Computed values

| compound | system | functional | remark | result |
|---|---|---|---|---|
| P21/c monoclinic phase of Hf0.5Zr0.5O2 with Ge dopants occupying 6.25% of cation sites | in-plane cell vectors of the polar phase's (001) plane scaled by 0% biaxial strain, own orientation of lowest energy, one special quasi-random Hf15Zr15Ge2O64 cell | DFT-PBEsol | not checked against measurements | mean static relative permittivity at constant strain 19.9; static ε_zz at fixed strain, z along the film normal, the long axis along z and the twofold axis normal to z 16.7; ε_∞ (mean) 5.15; lowest principal static dielectric constant at constant strain 16.6; intermediate principal component of the static permittivity tensor (clamped) 21.4; largest principal static dielectric constant at fixed strain 21.8 |
| P21/c monoclinic phase of Hf0.5Zr0.5O2 with Ti dopants occupying 18.8% of cation sites | zero pressure, one Hf13Zr13Ti6O64 SQS | DFT-PBEsol | - | mean static relative permittivity at constant strain 22.1; lowest principal static dielectric constant at constant strain 17.4; intermediate principal component of the static permittivity tensor (clamped) 22.8; largest principal static dielectric constant at fixed strain 26.2 |
| ZrO2 (polar orthorhombic, Pca2_1) with Y on 6.25% of cation sites and O-site vacancies of which 1.56% of O sites are compensating and 1.56% uncompensated | zero pressure, one Zr30Y2O62 SQS | r²SCAN+rVV10 | not checked against measurements | mean static relative permittivity at constant strain 26.0; ε_∞ (mean) 5.18; clamped static relative permittivity along a (long axis) 21.3; κ along b (static, fixed strain) 26.7; static dielectric constant along the polar c axis at fixed strain 29.9 |
| P42/nmc tetragonal ZrO2, Ca on 6.25% of cation sites, compensating O vacancies on 3.12% of O sites | in-plane cell vectors of the polar phase's (111) plane scaled by -2% biaxial strain, own orientation of lowest energy, one special quasi-random Zr30Ca2O62 cell | DFT (r2SCAN) | the same calculation in r2SCAN+rVV10 missed its lab check; the tetragonal cell is distorted, and is tetragonal only on average | mean static relative permittivity at constant strain 37.7; out-of-plane static dielectric constant (constant strain, fourfold axis ~55° from the surface normal) 40.0; lowest principal static dielectric constant at constant strain 25.9; intermediate principal component of the static permittivity tensor (clamped) 39.3; largest principal static dielectric constant at fixed strain 47.8 |
| monoclinic (P21/c) HfO2 with Dy on 12.5% of the cation sites and compensating vacancies on 3.12% of the O sites | stress-free, one quasi-random Hf28Dy4O62 cell | hybrid DFT (HSE06) | - | mean static relative permittivity at constant strain 16.9; lowest principal static dielectric constant at constant strain 14.8; intermediate principal component of the static permittivity tensor (clamped) 17.2; largest principal static dielectric constant at fixed strain 18.7 |
| anatase phase of TiO2 | (100) film at -2% biaxial strain, space group Imma, the ideal anatase cell's axes, single domain at 0 K and fixed strain | r²SCAN+rVV10 with PBEsol's Born charges and ε∞ | this method missed its lab check | mean static relative permittivity 47.2; through-thickness static relative permittivity 75.3; total (electronic + ionic) dielectric constant along a 75.3; static dielectric constant along b 41.5; c-axis static dielectric constant 24.8 |
| P21/c monoclinic phase of HfO2 with Ti dopants occupying 12.5% of cation sites | in-plane cell vectors of the polar phase's (111) plane scaled by -2% biaxial strain, own orientation of lowest energy, one special quasi-random Hf28Ti4O64 cell | r²SCAN+rVV10 | not checked against measurements; the monoclinic phase is strongly distorted | mean static relative permittivity at constant strain 27.4; static permittivity normal to the film at fixed strain, with its long axis at about 55° to the film's normal, its twofold axis at about 55° to the film's normal and the normal within its acute angle 27.8; ε_∞ (mean) 4.80; lowest principal static dielectric constant at constant strain 15.6; intermediate principal component of the static permittivity tensor (clamped) 24.7; largest principal static dielectric constant at fixed strain 41.8 |
| ZrO2:Sb (Pca2₁, 12.5% cation-site substitution, 3.12% of O sites vacant for charge balance) | zero pressure, one Zr28Sb4O62 SQS | DFT (LDA) | - | mean static relative permittivity at constant strain 27.9; clamped static relative permittivity along a (long axis) 23.6; κ along b (static, fixed strain) 29.3; static dielectric constant along the polar c axis at fixed strain 30.9 |
| ZrO2:Sr (Pca2₁, 3.12% cation-site substitution, 1.56% of O sites vacant for charge balance) | (111) film, -2% biaxial strain, one Zr31SrO63 SQS | r²SCAN+rVV10 | not checked against measurements | mean static relative permittivity at constant strain 24.2; static dielectric constant perpendicular to the film plane at constant strain 25.8; ε_∞ (mean) 5.01; clamped static relative permittivity along a (long axis) 20.5; κ along b (static, fixed strain) 24.5; static dielectric constant along the polar c axis at fixed strain 27.6 |
| polar orthorhombic (Pca21) HfO2 with Ba on 3.12% of the cation sites and compensating vacancies on 1.56% of the O sites | stress-free, one quasi-random Hf31BaO63 cell | r²SCAN+rVV10 | - | mean static relative permittivity at constant strain 21.3; clamped static relative permittivity along a (long axis) 19.2; κ along b (static, fixed strain) 22.3; static dielectric constant along the polar c axis at fixed strain 22.3 |
| P42/nmc tetragonal HfO2, Cr on 6.25% of cation sites, compensating O vacancies on 1.56% of O sites | zero pressure, one Hf30Cr2O63 SQS | DFT (r2SCAN) | the same calculation in r2SCAN+rVV10 missed its lab check; the tetragonal cell is distorted, and is tetragonal only on average; functionals disagree widely | mean static relative permittivity at constant strain 45.5; lowest principal static dielectric constant at constant strain 17.8; intermediate principal component of the static permittivity tensor (clamped) 35.8; largest principal static dielectric constant at fixed strain 82.9 |
| tetragonal ZrO2:Sn (P42/nmc, Sn at 3.12% of cations) | zero pressure, one Zr31SnO64 SQS | hybrid DFT (HSE06) | the same calculation in r2SCAN+rVV10 missed its lab check | mean static relative permittivity at constant strain 55.1; lowest principal static dielectric constant at constant strain 18.8; intermediate principal component of the static permittivity tensor (clamped) 68.9; largest principal static dielectric constant at fixed strain 77.7 |
| polar orthorhombic (Pca21) HfO2 with In on 6.25% of the cation sites and compensating vacancies on 1.56% of the O sites | (111) film at 0% biaxial strain, one quasi-random Hf30In2O63 cell | r²SCAN+rVV10 | not checked against measurements | mean static relative permittivity at constant strain 20.6; static dielectric constant perpendicular to the film plane at constant strain 20.5; ε_∞ (mean) 4.69; clamped static relative permittivity along a (long axis) 18.4; κ along b (static, fixed strain) 22.0; static dielectric constant along the polar c axis at fixed strain 21.6 |
| Sc-doped monoclinic HfO2 (P21/c) with Sc on 6.25% of cation sites and charge-compensating vacancies on 1.56% of O sites | in-plane cell vectors of the polar phase's (111) plane scaled by -2% biaxial strain, own orientation of lowest energy, one special quasi-random Hf30Sc2O63 cell | DFT (LDA) | not checked against measurements; the monoclinic phase is strongly distorted | mean static relative permittivity at constant strain 20.6; static permittivity normal to the film at fixed strain, with its long axis at about 55° to the film's normal, its twofold axis at about 55° to the film's normal and the normal within its acute angle 20.6; ε_∞ (mean) 4.95; lowest principal static dielectric constant at constant strain 15.6; intermediate principal component of the static permittivity tensor (clamped) 19.8; largest principal static dielectric constant at fixed strain 26.2 |
| P21/c monoclinic phase of HfO2 with Si dopants occupying 6.25% of cation sites | in-plane cell vectors of the polar phase's (001) plane scaled by +1% biaxial strain, own orientation of lowest energy, one special quasi-random Hf30Si2O64 cell | DFT (r2SCAN) | not checked against measurements | mean static relative permittivity at constant strain 17.4; static permittivity normal to the film at fixed strain, with its long axis in the film's plane and its twofold axis in the film's plane 19.9; ε_∞ (mean) 4.46; lowest principal static dielectric constant at constant strain 14.8; intermediate principal component of the static permittivity tensor (clamped) 17.3; largest principal static dielectric constant at fixed strain 20.1 |
| perovskite SrHfO3 with 1 Nb for Hf and 1 N for O in 8 formula units | lowest arrangement found, stress-free, space group P1, pseudocubic axes a ≤ b ≤ c, single domain at 0 K and fixed strain | r²SCAN+rVV10 with PBEsol's Born charges and ε∞ | this method missed its lab check; the cell is polar, so this may be a frozen ferroelectric's response | mean static relative permittivity 30.9; total (electronic + ionic) dielectric constant along a 32.3; static dielectric constant along b 31.3; c-axis static dielectric constant 29.2 |